DFT results

According to DFT (r2SCAN), Ba3ZnTe2O9 in No. 164 has an interband ε2 (3 eV) of 0.44 and an interband ε2 (5 eV) of 1.3. At the DFT (r2SCAN) level, Ca2Rh4PdSb3 in No. 115 shows an interband ε2 (3 eV) of 9.3 and an interband ε2 (5 eV) of 6.1. According to DFT (r2SCAN), VNi9Zn2 in No. 123 has an interband ε2 (3 eV) of 13 and an interband ε2 (5 eV) of 5.8. According to DFT (r2SCAN), Mg6Rh5Pt in No. 71 has an interband ε2 (0.5 eV) of 38, an interband ε2 (0.75 eV) of 22, an interband ε2 (1 eV) of 14, an interband ε2 (1.25 eV) of 9.6, an interband ε2 (1.5 eV) of 10 and an interband ε2 (2 eV) of 13. At the DFT (r2SCAN) level, Sr2Cu3GaSn4 in P-4m2 shows an interband ε2 (3 eV) of 16 and an interband ε2 (5 eV) of 6.1. According to DFT (r2SCAN), MgZrNi2 in No. 123 has an interband ε2 (0.5 eV) of 54, an interband ε2 (0.75 eV) of 26, an interband ε2 (1 eV) of 18, an interband ε2 (1.25 eV) of 15, an interband ε2 (1.5 eV) of 13 and an interband ε2 (2 eV) of 12. According to DFT (r2SCAN), ScPd2AgAl2 in No. 164 has an interband ε2 (3 eV) of 8.7 and an interband ε2 (5 eV) of 5.8. At the DFT (r2SCAN) level, HfTiGe4 in No. 38 shows an interband ε2 (0.5 eV) of 66, an interband ε2 (0.75 eV) of 42, an interband ε2 (1 eV) of 33, an interband ε2 (1.25 eV) of 29, an interband ε2 (1.5 eV) of 29 and an interband ε2 (2 eV) of 29. At the r2SCAN+rVV10 level, CsUSeS in R3m shows an interband ε2 (0.5 eV) of 8.7, an interband ε2 (0.75 eV) of 6.1, an interband ε2 (1 eV) of 3.5, an interband ε2 (1.25 eV) of 2.3, an interband ε2 (1.5 eV) of 2.7 and an interband ε2 (2 eV) of 1.1. At the DFT (r2SCAN) level, Ca4PdGe in No. 15 shows an interband ε2 (3 eV) of 5.7 and an interband ε2 (5 eV) of 4.2. According to DFT (r2SCAN), Zr4TiZn in No. 65 has an interband ε2 (3 eV) of 15 and an interband ε2 (5 eV) of 8.2. At the DFT (r2SCAN) level, SrSc4Zn5 in No. 123 shows an interband ε2 (3 eV) of 11 and an interband ε2 (5 eV) of 6.0. At the DFT (r2SCAN) level, Ca4ScZn5 in No. 123 shows an interband ε2 (0.5 eV) of 70, an interband ε2 (0.75 eV) of 27, an interband ε2 (1 eV) of 14, an interband ε2 (1.25 eV) of 11, an interband ε2 (1.5 eV) of 9.0 and an interband ε2 (2 eV) of 7.9. According to DFT (r2SCAN), Ag3Bi in No. 194 has an interband ε2 (3 eV) of 8.9 and an interband ε2 (5 eV) of 4.5. According to DFT (r2SCAN), Ni2Cu3Zn4 in No. 12 has an interband ε2 (3 eV) of 11 and an interband ε2 (5 eV) of 8.0. According to DFT (r2SCAN), BaMg2RhGa in No. 123 has an interband ε2 (3 eV) of 14 and an interband ε2 (5 eV) of 4.9. According to DFT (r2SCAN), Ti4In3 in No. 191 has an interband ε2 (0.5 eV) of 94, an interband ε2 (0.75 eV) of 56, an interband ε2 (1 eV) of 33, an interband ε2 (1.25 eV) of 25, an interband ε2 (1.5 eV) of 22 and an interband ε2 (2 eV) of 18. At the DFT (r2SCAN) level, Nb5Te in No. 65 shows an interband ε2 (3 eV) of 20 and an interband ε2 (5 eV) of 13. According to DFT (r2SCAN), Cu7Ag in No. 65 has an interband ε2 (0.5 eV) of 6.9, an interband ε2 (0.75 eV) of 2.1, an interband ε2 (1 eV) of 0.91, an interband ε2 (1.25 eV) of 0.47, an interband ε2 (1.5 eV) of 0.33 and an interband ε2 (2 eV) of 7.0. At the DFT (r2SCAN) level, TiRh5Ga4 in No. 123 shows an interband ε2 (3 eV) of 16 and an interband ε2 (5 eV) of 6.5. At the r2SCAN+rVV10 level, Ag4GaTe5 in No. 87 shows an interband ε2 (0.5 eV) of 92, an interband ε2 (0.75 eV) of 45, an interband ε2 (1 eV) of 22, an interband ε2 (1.25 eV) of 12, an interband ε2 (1.5 eV) of 7.7 and an interband ε2 (2 eV) of 7.0. At the DFT (r2SCAN) level, MgAg4Au4 in No. 139 shows an interband ε2 (0.5 eV) of 71, an interband ε2 (0.75 eV) of 50, an interband ε2 (1 eV) of 23, an interband ε2 (1.25 eV) of 11, an interband ε2 (1.5 eV) of 6.6 and an interband ε2 (2 eV) of 3.4. According to DFT (r2SCAN), MgZr2S4 in No. 10 has an interband ε2 (0.5 eV) of 19, an interband ε2 (0.75 eV) of 5.0, an interband ε2 (1 eV) of 2.6, an interband ε2 (1.25 eV) of 1.6, an interband ε2 (1.5 eV) of 1.0 and an interband ε2 (2 eV) of 0.51. According to DFT (r2SCAN), CaAu3Al3 in No. 11 has an interband ε2 (3 eV) of 10 and an interband ε2 (5 eV) of 5.0. At the DFT (r2SCAN) level, Mg2Au8Sb in No. 12 shows an interband ε2 (3 eV) of 8.1 and an interband ε2 (5 eV) of 4.8. According to DFT (r2SCAN), SrIrZn2 in No. 63 has an interband ε2 (3 eV) of 8.5 and an interband ε2 (5 eV) of 4.1. At the DFT (r2SCAN) level, BaMgCuSn2 in No. 119 shows an interband ε2 (3 eV) of 12 and an interband ε2 (5 eV) of 6.0. At the DFT (r2SCAN) level, Mg3Ag2Au2 in C2/m shows an interband ε2 (0.5 eV) of 52, an interband ε2 (0.75 eV) of 44, an interband ε2 (1 eV) of 30, an interband ε2 (1.25 eV) of 14, an interband ε2 (1.5 eV) of 9.9 and an interband ε2 (2 eV) of 11. At the DFT (r2SCAN) level, V8MoRu2 in No. 12 shows an interband ε2 (3 eV) of 28 and an interband ε2 (5 eV) of 11. According to DFT (r2SCAN), YZr5Al3 in P63/mcm has an interband ε2 (3 eV) of 18 and an interband ε2 (5 eV) of 7.0. According to DFT (r2SCAN), ScIrIn in No. 189 has an interband ε2 (0.5 eV) of 61, an interband ε2 (0.75 eV) of 36, an interband ε2 (1 eV) of 23, an interband ε2 (1.25 eV) of 22, an interband ε2 (1.5 eV) of 14 and an interband ε2 (2 eV) of 16. At the DFT (r2SCAN) level, IrPt2Zn6 in No. 12 shows an interband ε2 (3 eV) of 12 and an interband ε2 (5 eV) of 8.5.